Simulation summary

Crystal & Space group & System & Method & Remark & Result \\
\hline
the reaction Pt(CH3)3(Cp)* + H* → Pt(CH3)2(Cp)* + CH4* on Pt(111) & - & - & RPBE//rev-vdW-DF2 & this method puts whole depositions too far uphill; an adsorbate's ring lies on the surface, and has nearly left its metal & reaction energy for separately adsorbed reactants and products -1.64 eV \\
initially bare InP(110), after adsorbing 2.7 I per nm² & - & removal of one surface atom as InI3(g), 1.47 nm² cell & RPBE//r2SCAN+rVV10 & not checked against measurements; a rebuilt layer, which a real surface needn't reach; an upper bound & energy required for removal at the least strongly held site found, any ligands being taken from the surface 2.74 eV \\
dissociation of adsorbed SiH$_{2}$I$_{2}$ into adsorbed SiHI$_{2}$ and H on the I-covered, Si-terminated CoSi$_{2}$(111) surface (6.3 I nm⁻²) & - & surface cell area 1.12 nm² & r2SCAN+rVV10//rev-vdW-DF2 & the same calculation in rev-vdW-DF2 missed its lab check on clean surfaces' barriers; the layer rearranges into a lower form than its reference; the layer has a lower arrangement that the search missed & reverse activation barrier from the separately adsorbed products 1.11 eV \\
HZO & Pc, monoclinic & $\mathrm{Al_{Hf}}$–$\mathrm{C_{O}}$ center, polar orthorhombic phase, Hf and Zr in alternate (001) planes, charge 0, at a 3-fold site of O, C1 symmetry, local vibrational mode: the 2nd highest of 2 & DFT (r2SCAN) & its lab check passed, but had no case like this; may lie within the host's longitudinal optical band & Δω$_{harm}$ (¹²C→¹³C at defect C) -6.6 cm-1 \\
wurtzite gallium(III) nitride & P6$_{3}$mc, hexagonal & $\mathrm{B_{Ga}}$–$\mathrm{Ca_{Ga}}$ center, spin state with total moment 1 μB for defect charge 0 and 0 μB for defect charge -1 & DFT (r2SCAN) & such energies were too low in their lab check & vertical photoluminescence energy for electron capture at charge 0 1.16 eV; vertical absorption energy for exciting a valence band electron to the defect at charge 0 1.20 eV \\
zinc on the hafnium site near the interface of a-HfO$_{2}$ on a-In$_{3}$GaZn$_{2}$O$_{8}$ & - & a-HfO$_{2}$ side, 5.4 Å from interface 1, site with 6 O nearest neighbors & DFT (r2SCAN) & one site in one model; a metastable level in HSE06; the same calculation in HSE06 missed its lab check & ε(-1/-2) − E$_{VBM}$, a-In$_{3}$GaZn$_{2}$O$_{8}$ 0.20 eV \\
nickel monoaluminide & Pm$\bar{3}$m, cubic & random substitution of aluminum by zirconium, mean over directions with stationary atoms, defect-to-lattice-site ratio 11.8:100, or 24% of the aluminum positions & LDA + Kubo-Greenwood on PBEsol geometries & - & ρ$_{res}$ 91.5 micro-ohm cm; ratio of residual resistivity ρ$_{0}$ to defect content 7.8 μΩ cm per % of sites \\
molybdenum & Im$\bar{3}$m, cubic & random substitution of molybdenum by manganese, c = 12.0/100 per lattice site, FM starting guess, static ions, averaged over current directions, 1/ρ = 1/ρ_↑ + 1/ρ_↓ & LDA + Kubo-Greenwood on PBEsol geometries & spin mixing could raise it severalfold; functionals differ widely on it; from only two cells & ρ$_{res}$ 4.9 micro-ohm cm; ratio of residual resistivity ρ$_{0}$ to defect content 0.41 μΩ cm per % of sites \\
FE PbZr$_{0.5}$Ti$_{0.5}$O$_{3}$ (tetragonal, P4mm, (001) orientation) between the Ir-terminated faces of two IrAl(001) electrodes shorted together & - & 16 cation planes thick, ending in (Zr,Ti)O2 below and PbO above, ordered alloy, CsCl-type IrAl strained to fit the film, abrupt single-domain model, polarized away from the top interface & PBEsol with a finer k-mesh on r2SCAN+rVV10 geometries & the same calculation in HSE06 missed its lab check; the electrode is strained by up to 5.7%; carriers spilled into the film in r2SCAN+rVV10, so barriers and fields reflect a pinned band edge, not the interface & E$_{C}$ − E$_{F}$ at the interface that the polarisation points away from 1.12 eV; Φ$_{n}$ (P pointing toward the interface) -0.20 eV; φ$_{Bp}$ at the interface where P points from the electrode into the film 1.30 eV; hole SBH at the interface on the head side of the polarization vector 2.61 eV \\
C-type yttria & - & $\mathrm{Al_{Y}}$–$\mathrm{Si_{Y}}$ center, charge +1, C1 symmetry, local vibrational mode: the 5th highest of 5, mostly of atoms other than the defect's Si and Al & DFT (r2SCAN) & its lab check passed, but had no case like this; may lie within the host's longitudinal optical band & harmonic vibrational frequency 648 cm-1 \\
cluster of 3 Zn atoms on Ti(0001) & - & without surface reaction & r2SCAN+rVV10 & this method missed its lab check; the slab's magnetism may be an artefact & energy of the non-flat (heaped or upright) geometry referenced to the flat-lying geometry 1.17 eV \\
aluminum arsenide & F$\bar{4}$3m, cubic & knocked-on arsenic atom, 4 Al nearest neighbours, 144-atom supercell at 0 K, initial velocity ~3° from [100] and 52° from the vector to one of those neighbours, aimed to miss the Al atom 4.3 Å ahead by 1.9 Å & r2SCAN molecular dynamics & - & maximum kinetic energy of any atom other than the PKA at a recoil energy of 6.91 eV 0.6 eV; maximum kinetic energy of any atom other than the PKA at a recoil energy of 8.29 eV 0.8 eV; maximum kinetic energy of any atom other than the PKA at a recoil energy of 9.95 eV 1.0 eV; maximum kinetic energy of any atom other than the PKA at a recoil energy of 11.9 eV 1.0 eV; maximum kinetic energy of any atom other than the PKA at a recoil energy of 13.1 eV 0.7 eV; maximum kinetic energy of any atom other than the PKA at a recoil energy of 14.3 eV 0.8 eV \\
atomic H adsorbed on Si-terminated C54-TiSi2(111) precovered with 5.9 I per nm² & - & 1.36 nm² cell & rev-vdW-DF2 & this method missed its lab check on clean surfaces; the surface itself rearranges; the layer has a lower arrangement that the search missed & reaction energy of formation from gaseous H$_{2}$ -0.24 eV; adsorption energy difference from the bare surface (positive if weaker) 0.02 eV \\
the aqueous oxidation of the Si-Si bond of SiH2-Si on an edge of a ten-atom cage cut from silicon and capped with H, as on a (100) face (a cluster model of silicon) by H2O2 with HF & - & 3 further explicit waters, etchant at 1 mol/L, its parts already together, one-step oxidation & LC-ωPBE-D3(BJ)/SMD//B3LYP-D4 & this method missed its lab check & G$_{rel}$ of the reactant complex (RC) at 25 °C, with the infinitely separated reactants set to zero 25.5 kJ mol⁻¹; Gibbs energy of the transition state relative to the separated reactants (2 Si-O bonds form, Si-Si breaks, O-O breaks and 4 H transfers, 25 °C) 142.2 kJ mol⁻¹; Gibbs energy ΔG of the post-reactive complex relative to the reactants at infinite separation (25 °C) -436.4 kJ mol⁻¹ \\
elementary step *CHC → *C2 + *H on tetragonal-phase MoSi$_{2}$(110) with mixed Mo/Si termination & - & - & optB88-vdW//rev-vdW-DF2 & the same calculation in rev-vdW-DF2 missed its lab check & forward barrier E$_{a}$,fwd, referenced to the adsorbed reactant 1.06 eV \\
Si dangling bond (backed by three O) near the interface of SiO2 on Si(001) under 1.5% biaxial compression & - & 3.6 Å into the amorphous SiO2 from interface 2, total charge 0, reaction: Si• + H2 → Si-H + H & DFT (r2SCAN) & one path at one site in one model; only H's modes are counted; the same calculation in HSE06 missed its lab check & zero-point energy correction to the forward activation energy, with hydrogen -0.119 eV; ZPE correction to the forward barrier (D) -0.084 eV; zero-point vibrational energy correction to the reverse activation barrier, ordinary hydrogen (¹H) -0.060 eV; zero-point correction to the reverse barrier with deuterium -0.043 eV; zero-point energy of the products minus that of the reactants, with hydrogen -0.059 eV; ZPE(final state) − ZPE(initial state), D isotope -0.041 eV \\